First-principles data

| compound | symmetry | functional | DOS at EF [per eV per atom] |
|---|---|---|---|
| tetragonal Ni12CoGe3 | P4/mmm, #123 | r2SCAN | 0.61 |